First-principles data

Si, B–Na complex (B_Si–Na_i), charge 0, C3v symmetry, local vibrational mode: the highest of 2; r²SCAN; fractional contribution of the defect's boron atom to the kinetic energy of the mode 0.86; kinetic energy distribution (KED) fraction for one silicon atom 2.07 Å from the defect's boron 0.10; fractional contribution of the defect's sodium atom to the kinetic energy of the mode 0.02; tilt of the defect B atom's oscillation direction away from ⟨111⟩ 1 degrees
monoclinic HfO2, C–Ta complex (C_O–Ta_Hf), charge +3, at a 3-fold site of O, C1 symmetry, local vibrational mode: the only one, mainly a stretch of Ta-C; r²SCAN (remark: the structure may be metastable in r2SCAN); fractional contribution of the defect's carbon atom to the kinetic energy of the mode 0.87; modal KE fraction (O neighbour, 1.51 Å from defect C) 0.04; modal KE fraction (O neighbour, 1.52 Å from defect C) 0.03
4H-SiC, B in an interstitial position, 4H polytype, charge +3, C3v symmetry, local vibrational mode: the 2nd highest of 2, 2-fold degenerate, in a phonon gap; r²SCAN; mode KE fraction on one C at 1.74 Å from defect B (lower of 2 values) 0.04; 3rd highest kinetic energy distribution (KED) fraction among the 5 silicon atoms 2.31 Å from the defect's boron 0.03; mode KE fraction on one Si at 2.31 Å from defect B (4th highest of 5 values) 0.03; mode KE fraction on one Si at 2.31 Å from defect B (5th highest of 5 values) 0.03
alpha-quartz SiO2, P–H complex (P_Si–H_i), charge 0, C1 symmetry, local vibrational mode: the highest of 6, mainly a stretch of P-H; r²SCAN; fractional contribution of the defect's hydrogen atom to the kinetic energy of the mode 0.97; fractional contribution of the defect's phosphorus atom to the kinetic energy of the mode 0.03; polar angle θ of the displacement relative to c (defect H) 69 degrees